When Ta2ZrTiSi4 [Pm] (on the lattice of Hf2ZrTiSi4) is calculated with WC, the density of states within about 0.2 eV of the Fermi level is 0.528 states/eV per atom. We ran HSE06 on V2MoGe2 [P4/mbm] and found that its density of states within about 0.2 eV of the Fermi level is 0.529 states/eV per atom. We ran LDA on MgZr3C [Pm-3m] (remark: doubtful: it includes the strain energy of another functional's geometry) and found that its formation energy is -0.4 eV per atom. We ran r²SCAN on TaNbAs2 [Imm2] (-1.2% biaxial strain in the (001) plane) (remark: without LO-TO splitting) and found that its highest zone-center phonon frequency is 272 cm⁻¹. When Na2BeSnP2 [P3m1] is calculated with PBEsol (remark: without LO-TO splitting), the highest zone-center phonon frequency is 600 cm⁻¹. When Sc3CuO [Cmcm] (at 4.5 GPa) is calculated with PBEsol, the volume is 15 Å³ per atom. We ran LC-ωPBE on calcium ferrite-type CaAl2O4 [Pnma] (at 16 GPa) and found that its calculated smallest direct gap is 12.71 eV. When CeNF [R-3m] (+3.6% shear strain between [1-100] and [0001]) is calculated with r²SCAN (remark: doubtful), the mean electron effective mass is 6.46 electron masses. We ran PET-OMat-S (machine-learned potential) on ZrLiGe [I4/mmm] and found that its lowest optical phonon at the zone centre (negative if imaginary) is 84.10 cm⁻¹. We ran PBEsol on HfIrNi [Cmcm] and found that its volume is 15 Å³ per atom. When NaZnAsO4 [I-4] is calculated with MVS (remark: doubtful), the hole mass (harmonic mean over directions) is 3.118 m_e. We ran r²SCAN on TiAlB4 [P6/mmm] (-1.5% biaxial strain in the (11-20) plane) and found that its density of states within about 0.4 eV of the Fermi level is 0.183 states/eV per atom, its energy relative to the unstrained cell is 7.301 meV/atom and its mean in-plane stress, positive in tension is -9.258 GPa. We ran LAK on CdI2-type NiO2 (-3% uniaxial strain along [0001]) and found that its mean electron effective mass is 0.84 electron masses. We ran r²SCAN on Mo3Fe [Pm-3n] and found that its net magnetic moment is 0.6 μB per atom. When unstrained Ga2O3 (α, corundum, R-3c) is measured, the band gap is 5.1 eV. We ran GLLB-SC on alpha-Ga2O3 (-2.4% biaxial strain in the (10-10) plane) and found that its calculated band gap is 5.2 eV. When Hf2GaC [R3m] (at 8 GPa) is calculated with WC (remark: doubtful: the average over energy may be far from the value at the Fermi level itself, and can even change the other way), the density of states within about 0.2 eV of the Fermi level is 0.282 states/eV per atom. We ran PBEsol on Ca3Sc4O9 [R3] and found that its formation energy is -3.4 eV per atom. When Sc4Te3Se [Pm-3m] (Imma order with 50% unlike pairs) is calculated with MS-B86bl (remark: doubtful: it includes the strain energy of another functional's geometry), the formation energy is -1.2 eV per atom. When Pd2S3 [R-3m] is calculated with LDA, the volume is 16 Å³ per atom. When TlGaSeTe [R3m] is calculated with r2SCAN+D3(BJ), the calculated band gap is 0.0 eV. When RaCaScNbO6 [F-43m] is calculated with PBEsol, the lowest optical phonon at the zone centre (negative if imaginary) is -161.8 cm⁻¹, the mean electronic relative permittivity is 5.185, the long-wavelength refractive index (mean over directions) is 2.277 and the birefringence (extraordinary less ordinary index) is 0.000. We ran r²SCAN on CaFe2Si2 [I4/mmm] (at 2 GPa) and found that its volume is 15 Å³ per atom. When SrMgSn2Se4 [Cmmm] (+3% biaxial strain in the (100) plane, other dimensions held) is calculated with PET-OMAD-S (machine-learned potential), the energy relative to the unstrained cell is 16.69 meV/atom and the mean in-plane stress, positive in tension is 3.208 GPa. When LiCd2GaS4 [I-42m] is calculated with WC, the mean electron effective mass is 0.20 electron masses.